| compound | case | functional | new B-O bond length in the product [Å] | new H-O bond length in the product [Å] |
|---|---|---|---|---|
| hydroxylated α-cristobalite SiO₂(101) (single silanols, 4.9 OH/nm²) | reaction O-BCl(OH)* + H2O → O-B(OH)2* + HCl (co-reactant's ligand exchange; following O-H* + BCl3 → O-BCl2* + HCl and then O-BCl2* + H2O → O-BCl(OH)* + HCl; the grafted B is bonded to one O of the surface), 1.63 nm² cell | r2SCAN+rVV10 | 1.37 | 0.97 |